First-principles data

In the lab, Fe0.8Rh0.2 (alloy) shows a saturation moment per atom of 2.42 μB. PBEsol predicts that RhFe4 in R-3m (remark: doubtful) has a net spin moment of 2.15 μ_B/atom.
In the lab, MnSe2 (P-3m1) shows a saturation moment per atom of 1.3 μB (monolayer, film, approximate, MBE-grown on GaSe-seeded GaAs). PBEsol predicts that MnSe2 in Pnma has a net spin moment of 0.00 μ_B/atom.
PBE gives YCrAsS in P4/nmm a net spin moment of 0.00 μ_B/atom.
PBE gives FeMoSi2 in P21 a net spin moment of 0.17 μ_B/atom.